First-principles data

BaInGa2Ge (barium indium gallium germanide) [C2], (1 0 0) surface plane, 4.8 Å film by HISS+SOC -> work function Φ 3.81 eV
alpha-quartz GeO2 [P3121], Zn replacing Ge, 1 in 9 by N12 (remark: doubtful: it includes the strain energy of another functional's geometry) -> substitution energy E_sub 5.68 eV
Mn23C6 (manganese carbide) [Fm-3m] by PBEsol (remark: doubtful) -> formation energy per atom -0.20 eV per atom
Cr-Pt-Ga compound CrPt6Ga [P4/mmm], Sn replacing Ga, 1 in 4 by r2SCAN-L -> mean density of states in a window of roughly ±0.4 eV centred on E_F 0.928 states/eV per atom, spin polarisation in the vicinity of the Fermi level 40.05 %, net spin magnetic moment per cell 11.77 μ_B, maximum atom-resolved spin moment 3.032 μ_B
La-Ir-Pt-Sn compound La2Ir3PtSn4 [P-4m2], neutral Pt self-interstitial, 30-atom cell, from the pure elements by PBEsol -> defect formation energy 0.53 eV
Cu3SbS4 [Pmn21], Cr substituting for Sb, 1 in 4 by HSE06 (remark: doubtful: it includes the strain energy of another functional's geometry) -> substitution energy E_sub -0.32 eV
Pb4CdS3Se2(1 0 0) surface [I4mm], 4.2 Å film by PBEsol -> E_vac − E_VBM 5.11 eV
SrZrO3 (strontium zirconium oxide) [Pmc21] by HSE06 -> median energy of optical excitations 9.984 eV
La2CuZnSi2 (lanthanum copper zinc silicide) [P-6m2], (11-20) surface plane, 8.3 Å film by AM05 -> mean density of states in a window of roughly ±0.2 eV centred on E_F 0.757 states/eV per atom
Hf3N (hafnium nitride) [P6322], (11-20) surface plane, 13.8 Å film by PET-MAD-S 1.6 (machine-learned potential) -> specific surface energy 2.82 J/m2
Hf-Zr-Ir-W compound HfZrIr3W [R3m] by r²SCAN -> Debye temperature from elastic constants 344.3 K
Sc3Ni4Ge4 (scandium nickel germanide) [Immm], Si replacing Ge (9-fold site), 1 in 12 by HSE06 -> mean density of states in a window of roughly ±0.4 eV centred on E_F 0.341 states/eV per atom